formula, symmetry, case, functional, remark, result
titanium platinum silicide TiPtSi, "F-43m, no. 216", -, DFT-r2SCAN, -, bulk elastic modulus 180 GPa
LiMgPdSn-type VFeCoSi, -, -, PBEsol+DMFT, -, maximum PM-phase persistent d-shell moment 0.694 μ_B; maximum instantaneous local moment of a d shell 1.792 μ_B; mass enhancement m*/m 2.150
intermetallic YScAg₃, "Cmcm, no. 63", -, r2SCAN-L, -, volume 21 Å3/atom
TiSiC₂, "P-4m2, no. 115", +2.4% uniaxial strain parallel to [100], DFT-PBEsol, -, strain energy E_s 5.723 meV atom⁻¹; uniaxial stress σ (positive in tension) 6.485 GPa
AgCNS, Pnnm, +0.75% biaxial strain in the (001) plane, DFT-r2SCAN, -, frequency of the lowest Γ-point optical mode (negative values denote imaginary frequencies) 13.31 1/cm
cadmium yttrium tin nitride Cd₂YSnN, "P4/mmm, no. 123", -, DFT-PBEsol, -, mean density of states in a window of roughly ±0.2 eV centred on E_F 0.251 states/eV per atom; G_H 41.04 GPa; Hill Young's modulus E_H 106.4 GPa; elastic stiffness coefficient c11 119.0 GPa; elastic stiffness coefficient c12 74.02 GPa; elastic stiffness coefficient c13 51.36 GPa
SiB, "R3m, no. 160", -, HISS, -, mean density of states in a window of roughly ±0.2 eV centred on E_F 0.177 states/eV per atom; mean magnitude of the group velocity on the Fermi surface 15.04 10⁵ m/s
Sc2Rh4CuPtB2, I4/mmm, -, r2SCAN+SOC, -, mean density of states in a window of roughly ±0.4 eV centred on E_F 0.370 states/eV per atom
indium gallium aluminum antimonide In₂GaAlSb₄, "Amm2, no. 38", -, DFT-r2SCAN, without LO-TO splitting, highest-frequency Γ mode without LO–TO splitting 303 1/cm
ScSH, "P-6m2, no. 187", -, DFT-r2SCAN, -, unit-cell parameter a 3.505 Å; cell length c 3.528 Å; ρ_calc 3.452 g/cm³; average nearest-neighbor distance 2.244 Å
platinum palladium nickel silicide PtPdNi₂Si₂, "P4mm, no. 99", -, DFT-r2SCAN, without LO-TO splitting, highest-frequency Γ mode without LO–TO splitting 445 1/cm
Hf₄C₂AsSe, "P-6m2, no. 187", -, DFT-HSE06, -, calculated band gap 0.0 eV